Al at a Σ = 5 (001) twist boundary in fcc Cu (substituted for Cu where the boundary is most open, one solute atom per 0.64 nm² of grain boundary) was studied in r²SCAN (remark: this method missed its lab check), where its energy of the segregated solute minus that of the solute on a substitutional site in bulk Cu equals -0.10 eV.
Within LC-ωPBE-D3(BJ)/SMD//B3LYP-D4 with no outer waters and a literature proton hydration energy, the acid dissociation [Hf(OH)₄(H₂O)₂] ⇌ [Hf(OH)₅(H₂O)]⁻ + H⁺ in water (remark: the same calculation in ωB97M-V/SMD missed its lab check; the method's mean absolute error on like measurements is 4.1 log units) is found to have a pKa (25 °C) of 10.3.
O-deficient site (V_O) with added Cl close to the a-SiO₂/a-InGaZnO₄ interface (a-SiO₂ side of interface 1, d = 1.6 Å) was studied in HISS (remark: one site in one model; a nearby site is lower; a lower state of another sort isn't counted; includes a wider rearrangement of the stack; not checked against measurements), where its energy required to remove the Cl atom to a free neutral atom at fixed defect charge +1 equals 6.18 eV.
Within HSE06 on r²SCAN+rVV10 geometries, wurtzite ZnO with La replacing Zn at the 180° domain wall on (213̄0) (IDB*-type boundary kinked every 2½ cells, advancing by displacement of its kinks, defect in the +1 charge state, 89 Å² of wall per defect) (remark: not checked against measurements; uncorrected for its images' field, which can attract the wall) is found to have an energy barrier for the DW to step through the point defect, easy direction of motion of 0.241 eV, an energy barrier for the domain wall to step through the defect in the harder direction of 0.252 eV, an overall barrier to wall passage through the defect, lower-barrier direction of 0.557 eV and an overall energy barrier for the domain wall to pass the defect, harder direction of 0.598 eV.
Within r²SCAN ΔSCF, the Asᵢ defect in GaAs (charge +1, atom: As with 1 Ga at 2.30 Å and 2 As at 2.43 Å, part of the defect) (remark: such values missed their lab check; one k-point can split like atoms by about 0.3 eV) is found to have an As 3d BE shift vs. pristine crystal of 0.38 eV, an As 3d BE shift due to initial-state effects, relative to the perfect lattice of 0.42 eV and a core-hole screening component of the arsenic 3d XPS chemical shift vs. the defect-free crystal of -0.04 eV.
Within ωB97X-D3(BJ), gaseous Zn(SiMe3)2⁺ (doublet, cation of: bis(trimethylsilyl)zinc) is found to have a Zn–Si distance (center to ligand) of 2.508 angstrom and a Si–Zn–Si angle of 179 °.
The reaction MoOF3* + H2 → MoHF3(OH)* on amorphous TiO₂ with 4.1 OH per nm², carrying the product of O-H* + MoOF₄ → O-MoOF₃* + HF (1.46 nm² supercell, gas pressure 10 Pa) was studied in transition-state theory on r²SCAN+rVV10 (remark: not checked against measurements; one patch of a glass that a learned potential made; the product can fall back, so it assumes a further step that takes 1 s; the reference surface relaxed to a lower form; with estimated vibrations), where its log10 of the site-normalised net rate (s⁻¹) at 150 °C, parallel reactions not considered equals -21.5, its log10 of the site-normalised net rate (s⁻¹) at 250 °C, parallel reactions not considered equals -19.6, its log10 of the site-normalised net rate (s⁻¹) at 350 °C, parallel reactions not considered equals -18.4 and its log10 of the site-normalised net rate (s⁻¹) at 450 °C, parallel reactions not considered equals -17.5.
the gas-phase dissociative ionization e⁻ + InBr3(SMe2) → InBr2(SMe2)⁺ + Br + 2 e⁻ was studied in ωB97M-V//ωB97X-D3(BJ) (remark: not checked against measurements), where its thermochemical threshold E_th(0 K) equals 10.02 eV.
Within ωB97X-D3(BJ), the reactant complex of the gas-phase ligand exchange RhF6 + BH3 → RhHF5 + BH2F (quartet) is found to have an entropy relative to the separated reactants at 298 K and 1 bar of -99.2 J/(mol K), a net charge of the first reactant fragment from Hirshfeld population analysis of -0.26 e and an excess of spin-up over spin-down electrons on the first reactant's atoms of 2.08.
Within harmonic transition-state theory on optB88-vdW//rev-vdW-DF2, the reaction Rh(acac)2* → Rh(CH3C(O)CHC(CH2)O)(acac)* + H* on Si-terminated MnP-type RhSi(011) (axes b < a < c) (acac: acetylacetonate) (remark: the same calculation in rev-vdW-DF2 missed its lab check on barriers) is found to have a log10 k_fwd (s⁻¹) at 200 °C of 4.4, a log10 k_fwd (s⁻¹) at 300 °C of 5.7, a log10 k_fwd (s⁻¹) at 400 °C of 6.6 and a base-10 logarithm of the per-site reverse rate constant in s⁻¹ at 300 °C and unit coverages of 8.6.
Within PBEsol + Boltzmann transport with a constant mean free path, Na2AuSn3 (space group P63/mmc) (r2SCAN structure) (remark: the same calculation in r2SCAN missed its lab check; the mean Hall coefficient's sign depends on the scattering that is assumed) is found to have a n_H(295 K) from the magnitude of the mean Hall coefficient of 0.339 ×10²² cm⁻³ and a Hall mobility per nm of mean free path at 295 K of 3.88 cm²/(V s).
the gas-phase EI fragmentation AlH₂(NiPr₂) + e⁻ → [NiPr₂]⁺ (rearrangement ion) + AlH₂ + 2e⁻ was studied in ωB97M-V//ωB97X-D3(BJ) (remark: not checked against measurements), where its thermochemical threshold E_th(0 K) equals 9.14 eV.